Simulation summary

We ran RPBE on Au self-diffusion along the Σ7 (321)[-111] symmetric tilt grain boundary in fcc Au (remark: the same calculation in r2SCAN missed its lab check; may depend on the cell's width) and found that its activation energy in the easiest direction minus the bulk's is -0.36 eV.
We ran RPBE on Cu self-diffusion along the coincidence interface of Cu(111) with C-terminated 3C-SiC(-1-1-1) (13:9 coincidence cell, rotation angle 13.9°, SiC strained by -1.4% and -1.4%) (remark: the same calculation in r2SCAN missed its lab check; an idealized interface; may depend on the cell's width) and found that its activation energy in the easiest direction minus the bulk's is -0.72 eV.
When Ag self-diffusion along the Σ11 (113)[1-10] symmetric tilt grain boundary in fcc Ag is calculated with RPBE (remark: the same calculation in r2SCAN missed its lab check; may depend on the cell's width), the activation energy in the easiest direction minus the bulk's is -0.43 eV.
We ran RPBE on diffusion of O atoms along the Σ5 (310) symmetric tilt grain boundary ([001] tilt axis) in bcc Mo (remark: the same calculation in r2SCAN missed its lab check; the saddle lies below the minimum in this method, so it's no true barrier) and found that its activation energy in the easiest direction minus the bulk's is 0.82 eV and its activation energy in the easiest direction minus the bulk's, plus the segregation energy is -1.24 eV.